{"formula": "the reactant complex of the gas-phase oxidative addition Ir(C2H4)Cp + HCl → IrH(C2H4)CpCl", "case": "singlet", "xc": "PW6B95-D3(BJ)//ωB97X-D3(BJ)", "remark": "not checked against measurements", "ΔH(298 K) relative to separated reactants [kJ/mol]": -44.4}
{"formula": "reactant complex (RC) of the protolysis MoF6(g) + N2H4(g) → Mo(NH2NH)F5(g) + HF(g)", "case": "S = 0", "xc": "ωB97M-V//ωB97X-D3(BJ)", "remark": "not checked against measurements", "ΔH(298 K) relative to separated reactants [kJ/mol]": -77.4}
{"formula": "the reactant complex of the gas-phase reaction Al(CH3CH(CH3)O)(CH3)2 + Si(OH)2(OSiH3)2 → Al(OSi(OH)(OSiH3)2)(CH3CH(CH3)O)(CH3) + CH4", "case": "singlet; second reactant: a molecular model of a geminal silanol; surface modeled: silica", "xc": "PW6B95-D3(BJ)//ωB97X-D3(BJ)", "remark": "not checked against measurements", "ΔH(298 K) relative to separated reactants [kJ/mol]": -107.2}
{"formula": "Zn(C2H5)2···Cl pre-reaction complex for gas-phase abstraction leading to Zn(C2H4)(C2H5) + HCl", "case": "spin multiplicity 2", "xc": "PBE0-D3(BJ)//ωB97X-D3(BJ)", "remark": "not checked against measurements", "ΔH(298 K) relative to separated reactants [kJ/mol]": -214.6}
{"formula": "reactant complex of the gas-phase reaction Al(CH3CH(CH3)O)(CH3)2 + Si(OCH3)(OSiH3)3 → Al(CH3CH(CH3)O)(CH3O)(CH3) + Si(CH3)(OSiH3)3", "case": "singlet; second reactant: a molecular model of a methoxy group; surface modeled: silica", "xc": "r2SCAN-D4//ωB97X-D3(BJ)", "remark": "not checked against measurements", "ΔH(298 K) relative to separated reactants [kJ/mol]": -97.0}
{"formula": "the product complex of the gas-phase ligand exchange BCl3 + Al(N(CH3)2)3 → BCl2N(CH3)2 + Al(N(CH3)2)2Cl", "case": "singlet", "xc": "PBE0-D3(BJ)//ωB97X-D3(BJ)", "remark": "not checked against measurements", "ΔH(298 K) relative to separated reactants [kJ/mol]": -304.8}
{"formula": "product complex of the gas-phase ligand exchange Cu(acac)2 + SiH2Cl2 → Cu(acac)Cl + SiH2ClOC(CH3)(CHC(CH3)(O))", "case": "doublet; acac: acetylacetonate", "xc": "PW6B95-D3(BJ)//ωB97X-D3(BJ)", "remark": "not checked against measurements", "ΔH(298 K) relative to separated reactants [kJ/mol]": -32.6}
{"formula": "pre-reaction complex of the gas-phase ligand exchange RhCl3 + Al(C2H5)3 → Rh(C2H5)Cl2 + Al(C2H5)2Cl", "case": "S = 0", "xc": "r2SCAN-D4//ωB97X-D3(BJ)", "remark": "not checked against measurements; a ground state's spin is unsure", "ΔH(298 K) relative to separated reactants [kJ/mol]": -145.0}
{"formula": "pre-reaction complex of the gas-phase ligand exchange Co(CH2CHCH2)(CO)3 + AlCl3 → CoCl(CO)3 + Al(CH2CHCH2)Cl2", "case": "S = 0", "xc": "ωB97M-V//ωB97X-D3(BJ)", "remark": "not checked against measurements", "ΔH(298 K) relative to separated reactants [kJ/mol]": -74.6}
{"formula": "reactant complex (RC) of the protolysis TiI4(g) + N2H4(g) → Ti(NH2NH)I3(g) + HI(g)", "case": "S = 0", "xc": "PBE0-D3(BJ)//ωB97X-D3(BJ)", "remark": "not checked against measurements", "ΔH(298 K) relative to separated reactants [kJ/mol]": -85.1}
{"formula": "reactant complex (RC) of the protolysis TiCl4(g) + CH3OH(g) → Ti(CH3O)Cl3(g) + HCl(g)", "case": "S = 0", "xc": "PW6B95-D3(BJ)//ωB97X-D3(BJ)", "remark": "not checked against measurements", "ΔH(298 K) relative to separated reactants [kJ/mol]": -45.6}
{"formula": "intermediate in the gas-phase ligand metathesis AlF3 + AlH3 → AlHF2 + AlH2F", "case": "singlet, both breaking and forming bonds present", "xc": "PBE0-D3(BJ)//ωB97X-D3(BJ)", "remark": "not checked against measurements", "ΔH(298 K) relative to separated reactants [kJ/mol]": -164.8}